| Formula | Symmetry | Case | Theory | Remark | Result |
|---|---|---|---|---|---|
| F-covered amorphous Al2O3 (7.2 F atoms/nm²) | - | reaction Al(CO)2* + 3 F* → Al vacancy + AlF3(CO)2(g) at a top Al atom (originally bonded to 2 O and 2 F), 1.11 nm² cell | r²SCAN+rVV10 | not checked against measurements; a state may be metastable; one patch of a glass that a learned potential made; the surface is metastable, as it has a lower form | desorption energy of the etch product 2.10 eV |
| intermetallic RhAl | Pm-3m, no. 221 | unsupported 1.05-nm-thick nanosheet with (110) faces, made, 5 atomic layers, with 8 Cl atoms/nm² adsorbed in an ordered layer on the top face | RPBE on rescaled r²SCAN geometries | not checked against measurements; the adsorbed atoms are so close that they probably repel and overlap | adsorption energy per Cl atom (against ½ Cl2, negative if bound, without zero-point energy) -1.41 eV |
| EtCpH* → EtCp* + H* on the Ru(0001) surface | - | EtCpH: 1-ethylcyclopentadiene | optB88-vdW//rev-vdW-DF2 | the same calculation in rev-vdW-DF2 missed its lab check | activation barrier from the adsorbed reactant 0.33 eV; energy of the transition state relative to the gas-phase reactant -1.98 eV |
| gaseous HfCl3(NEt2)⁻ | - | doublet, anion of: trichloro(diethylamido)hafnium | ωB97X-D3(BJ) | - | Hirshfeld charge on the Hf atom 0.37 e; least positive Hirshfeld charge on one Cl atom -0.36 e; most positive Hirshfeld charge on one Cl atom -0.35 e; Hirshfeld charge on the diethylamido ligand -0.30 e; Hirshfeld spin population on the Hf atom 0.79; Hirshfeld spin population on each Cl atom 0.04 |
| coherent rutile TiO2/HfO2 multilayer with periodic (110) stacking | - | 1 and 3 cation planes in turn, stress-free, space group Pm, the ideal rutile cell's axes a ≤ b | PBEsol on r²SCAN+rVV10 geometries | not checked against measurements | mean Born effective charge of Ti along a 4.90 e; mean Born effective charge of Ti along b 4.90 e; mean Born effective charge of Ti along c 6.08 e; mean Born effective charge of Hf along a 5.55 e; mean Born effective charge of Hf along b 5.55 e; mean Born effective charge of Hf along c 6.23 e |
| breaking of the Si-C bond by H2O attack on Si(OSiH3)2(OH)-CH3 (a molecular model of low-k organosilicate) in aqueous media | - | 3 further explicit waters, in pure water, associative path | r²SCAN-D4/SMD//B3LYP-D4 | this method missed its lab check; the change with temperature is unreliable | log10 of the Eyring rate per bond in s⁻¹ (80 °C, in pure water) -16.0; log10 of the Eyring rate per bond in s⁻¹ (160 °C, in pure water) -12.5 |
| rutile TiO2 | - | Zr on the Ti site, in the growth that favours it most, with chemical potentials relative to the elements of -3.85 eV for Zr and -2.55 eV for Ti | r²SCAN with HSE06 band edges | not checked against measurements | formation energy with Fermi level at valence band top (charge +2) 0.68 eV; formation energy with Fermi level at valence band top (charge 0) 0.57 eV; formation energy with Fermi level in mid gap 0.57 eV |
| gaseous VMe2⁺ | - | quintet, rearranged, cation of: dimethylvanadium | ωB97X-D3(BJ) | - | shortest V-C distance 2.431 Å |
| the gas-phase reaction Hf(N(CH3)2)3Cp + Si(OH)(NH2)3 → Hf(OSi(NH2)3)(N(CH3)2)3 + CpH | - | second reactant: a molecular model of a silanol on nitride; surface modeled: silicon nitride | ωB97X-D3(BJ) | the new group bends back onto the metal, which a surface may not allow | reaction entropy at 298 K and 1 bar -9.9 J/(mol K); zero-point contribution to the reaction enthalpy -1.7 kJ/mol |
| CH2CNHC(ads) → CH2CNC(ads) + H(ads) on the Rh(111) surface | - | - | optB88-vdW//rev-vdW-DF2 | not checked against measurements | reaction energy (each species adsorbed separately) -0.01 eV |
| a-InGaZnO4 cooled at a rate of 270 × 10¹² K/s | - | O atom (neighbours Ga at 1.92 Å (which has 4 O), In at 2.19 Å (3 O), In at 2.34 Å (5 O), In at 2.40 Å (6 O); 2.75 Å from the defect) at an O vacancy holding one H (charge 0; as H on metal; the missing O was bonded to 2 In and 2 Zn; nearest metals Zn at 1.9 Å, In at 2.0 Å, In at 2.5 Å, Zn at 2.8 Å and In at 3.5 Å) | r2SCAN meta-GGA | not checked against measurements; a learned potential made the glass; this form is never the stable one in HSE06 | isotropic ¹⁷O hyperfine coupling -30.1 MHz; principal ¹⁷O hyperfine value (smallest in size) -19.6 MHz; principal ¹⁷O hyperfine value (middle in size) -19.9 MHz; principal ¹⁷O hyperfine value (largest in size) -50.8 MHz |
| L11 PtCu | R-3m, no. 166 | r2SCAN structure | PBEsol + Boltzmann transport with a constant relaxation time | the same calculation in r2SCAN missed its lab check on Hall coefficients for a constant mean free path; the mean Hall coefficient's sign depends on the scattering that is assumed; so anisotropic that a polycrystal's value can lie far from the mean | ordinary weak-field Hall coefficient at 295 K (negative if electron-like) (field along a) -0.074 ×10⁻¹⁰ m³/C; ordinary weak-field Hall coefficient at 295 K (negative if electron-like) (field along c) 1.24 ×10⁻¹⁰ m³/C; ordinary weak-field Hall coefficient at 295 K (negative if electron-like) (averaged over directions) 0.363 ×10⁻¹⁰ m³/C |